First-principles data

According to DFT-r2SCAN, CaRhIn (space group Pnma) has a Wulff shape elongation of 1.03, a flatness of the Wulff construction of 1.068, a fractional area of the dominant set of symmetry-equivalent faces on the Wulff polyhedron of 26 %, a weighted surface energy of the Wulff shape of 0.98 J m-2, a formation energy at a particle size of 5 nm of -0.446 eV atom⁻¹ and a sphericity of the Wulff shape of 0.96. At the DD-RSH-CAM with spin-orbit coupling level, Zn26SnO27 (space group F-43m) shows a calculated VBM–CBM gap of 1.50 eV. According to r2SCAN+rVV10, a (2 1 0)-oriented inverse trirutile Mn2TeO6 surface (space group P42/mnm) has a specific surface energy of 1.05 J m-2. At the DFT-r2SCAN level, Sc16RhAl47 (space group I4/mmm) shows a bulk modulus B0 of 95 GPa. According to DFT-HSE06, Ag24S8BrF7 (space group R3) has a calculated VBM–CBM gap of 1.47 eV. According to DFT-r2SCAN, RhAsO4 (space group I41md) has a theoretical density of 6.70 g/cm^3, a formation energy with respect to competing phases of -7 meV per atom and an atomisation energy per atom of 4.39 eV atom⁻¹. According to DFT-r2SCAN, a (11-21)-oriented Nb2Cu3Ga surface (space group P63/mmc) has a specific surface energy of 2.13 J m-2. According to the study of doping limits (r2SCAN, against HSE06's band edges), K2NiF4-type Ba2SnO4 has a p-type doping limit above the VBM of 0.82 eV and an n-type dopability limit below the conduction-band minimum (CBM) of 0.04 eV.